Computed values

V4Fe5CoAl2 (space group I4/mmm) by DFT-PBEsol -> energy of formation -0.34 eV per atom
Li2CaOS (space group P4/mmm, tetragonal) by RPA@r2SCAN -> energy of formation -2.17 eV per atom
La2FeSn (space group R3m, rhombohedral) by hybrid DFT (HSE06) (remark: not the ground state; doubtful: it relaxed to a cell whose proportions differ from the given one's by over 8%) -> energy of formation -0.27 eV per atom
SrAgTeCl (space group P4/nmm, tetragonal) by DFT (r2SCAN) -> energy of formation -1.60 eV per atom